First-principles data

crystal, space group, method, structural energy difference relative to the I4/mmm form [meV/atom]
orthorhombic Ta2O5, "Cmmm, No. 65", PBE, -109.7
monoclinic Nb2O5, "P2/m, No. 10", r²SCAN+rVV10, -171.9